First-principles data

| formula | case | method | TS bond length of the new N-In bond [Å] | TS bond length of the new H-P bond [Å] | saddle-point distance R(N···H) of the bond broken in the reaction [Å] | lower bound for the imaginary frequency ν‡ at the saddle point [cm^-1] |
|---|---|---|---|---|---|---|
| clean InP(001)-2×4 with mixed dimers | reaction NH3(g) → NH2* + H* (dissociative adsorption; NH2 goes to the In atom and H to the P atom) at the two atoms of one dimer (bare In and bare P), 2.77 nm² cell | r2SCAN+rVV10 | 2.17 | 1.56 | 1.64 | 827 |